{"compound": "Li4Mg3ZnAs4", "space_group": "P-43m", "method": "r2SCAN", "energy of formation [eV/atom]": -0.83}
{"compound": "Zn2SnGeP4", "space_group": "I-4", "method": "PET-OMat-S (machine-learned potential)", "energy of formation [eV/atom]": -0.21}
{"compound": "cesium tellurate", "space_group": "I4/mmm", "method": "HSE06", "energy of formation [eV/atom]": -1.26}
{"compound": "Y2SiSe", "space_group": "P4/mmm", "method": "HSE06", "remark": "doubtful: it includes the strain energy of another functional's geometry", "energy of formation [eV/atom]": -1.50}